First-principles data

1. orthorhombic Ni3Sr [Pmmn]: DFT (r2SCAN) Vzz(Sr) -8.95 ×10²¹ V/m², electric field gradient asymmetry η at the strontium nucleus 0.25, Sr NQCC (absolute value) 66.0 MHz, position of the highest-frequency peak in the strontium NQR spectrum 10.9 MHz
2. rhombohedral Ga2ZnPd4Ca [R-3m]: DFT (r2SCAN) Vzz(Ca) -1.88 ×10²¹ V/m², electric field gradient asymmetry η at the calcium nucleus 0.00, Ca NQCC (absolute value) 1.86 MHz, position of the highest-frequency peak in the calcium NQR spectrum 0.398 MHz, Vzz(Zn) -1.65 ×10²¹ V/m², electric field gradient asymmetry η at the zinc nucleus 0.00
3. Ni14IrGe [Amm2]: DFT (r2SCAN) Vzz(Ge) -5.61 ×10²¹ V/m², electric field gradient asymmetry η at the germanium nucleus 0.12, Ge NQCC (absolute value) 26.6 MHz, position of the highest-frequency peak in the germanium NQR spectrum 4.42 MHz
4. orthorhombic Ga2PtSrSi [Imm2]: DFT (r2SCAN) Vzz(Sr) 0.39 ×10²¹ V/m², electric field gradient asymmetry η at the strontium nucleus 1, Sr NQCC (absolute value) 2.87 MHz, position of the highest-frequency peak in the strontium NQR spectrum 0.438 MHz, Vzz(Si) -1.57 ×10²¹ V/m², electric field gradient asymmetry η at the silicon nucleus 0.04
5. trigonal NbNaKBr6 [P-31c]: r²SCAN+rVV10 Vzz(K) -0.29 ×10²¹ V/m², electric field gradient asymmetry η at the potassium nucleus 0.89, K NQCC (absolute value) 0.424 MHz, position of the highest-frequency peak in the potassium NQR spectrum 0.238 MHz, Vzz(Na) 0.21 ×10²¹ V/m², electric field gradient asymmetry η at the sodium nucleus 0.22
6. trigonal AcSiBO5 [P3121]: DFT (r2SCAN) Vzz(Ac) -40.8 ×10²¹ V/m², electric field gradient asymmetry η at the actinium nucleus 0.18, Vzz(Si) 4.10 ×10²¹ V/m², electric field gradient asymmetry η at the silicon nucleus 0.96, Vzz(B) 0.46 ×10²¹ V/m², electric field gradient asymmetry η at the boron nucleus 0.67
7. monoclinic SnSi2S6 [C2/c]: DFT (r2SCAN) Vzz(Sn) -4.38 ×10²¹ V/m², electric field gradient asymmetry η at the tin nucleus 0.23, Vzz(Si) 1.24 ×10²¹ V/m², electric field gradient asymmetry η at the silicon nucleus 0.97
8. cubic PdNi5Te8 [F-43m]: DFT (r2SCAN) Vzz(Pd) 0.00 ×10²¹ V/m²